## Cu2O [Pn-3m]
DD-r2SCANH with spin-orbit coupling results
calculated band gap: 1.7 eV
experimental value: band gap = 2.0 eV (bulk)

## ilmenite-type NiMnO3, transition: Curie
r2SCAN linear response results
spin-wave stiffness by linear response: 928 meV Å²

## Na2Cu4S3 [C2/m]
r2SCAN results
magnetic moment: 0.0 μB per atom

## trigonal sodium cobalt sulfide (NaCoS2) [P-3m1, No. 164]
HSE06 results
calculated least direct gap: 2.57 eV

## orthorhombic intermetallic Lu2Mg3Co2 [Cmmm, No. 65]
r2SCAN results
volume: 21 Å³ per atom

## trigonal rubidium lead lutetium telluride (RbPbLu4Te4) [P-3m1, No. 164]
r2SCAN results
density: 7.90 g/cm³
energy above competing phases: 109 meV/atom
cohesive energy: 4.19 eV/atom
states at Fermi level: 0.46 per eV per atom

## tetragonal cesium iridium arsenide (CsIr2As2) [I4/mmm, No. 139]
r2SCAN results
formation energy: -0.6 eV per atom

## monoclinic CuFeO(AsO4) [C2/c, No. 15]
a study of an altermagnet's splitting in HSE06 (with r2SCAN's k-mesh correction) results
remark: from a coarse k-mesh
mean altermagnetic splitting in HSE06: 0.091 eV

## tetragonal intermetallic Y2MgPd2 [P4/mbm, No. 127]
r2SCAN results
formation energy: -0.8 eV per atom

## Mg2Ti2C [P-3m1]
r2SCAN results
volume: 17 Å³ per atom

## β-Na3PS4
r2SCAN+rVV10 results
density: 2.29 g/cm³
energy above competing phases: 6 meV/atom
cohesive energy: 3.46 eV/atom
experimental value: density = 2.2 g/cm³ (cubic, approximate value)

## monoclinic nickel zirconium sulfide (Ni2ZrS4) [C2/m, No. 12]
r2SCAN+rVV10 results
magnetic moment: 0.0 μB per atom